Computed values

| crystal | system | functional | remark | log10 of the ratio of the uptake rate on Cu(111) to that on SiOCH at 150 °C | log10 of the ratio of the uptake rate on Cu(111) to that on SiOCH at 250 °C | log10 of the ratio of the uptake rate on Cu(111) to that on SiOCH at 350 °C |
|---|---|---|---|---|---|---|
| bare Cu(111) against SiOCH (modelled by methylated amorphous SiO2 with 2.8 Si-CH3 and 1.4 OH per nm²) | initial uptake of (cyclopentadienyl)tris(dimethylamido)hafnium with no inhibitor, under 10 Pa of precursor | transition-state theory on optB88-vdW//r2SCAN+rVV10 (no better than guessing on published processes) | r2SCAN+rVV10 missed its lab check on sticking probabilities; first steps on ideal surfaces, not a film's selectivity; one patch of a glass that a learned potential made; the slab may have a lower form; this approach missed its lab check on selectivity; uptake on Cu(111) may be too high | -0.1 | -0.8 | -1.6 |